Within HISS+SOC, B3PAsSb (space group Cm) is found to have a theoretical direct band gap of 1.985 eV.
The (100) surface plane of Ca2HfO4 (space group Pbam) (d_slab = 11.4 Å) was studied in HSE06, where its theoretical direct band gap equals 3.759 eV.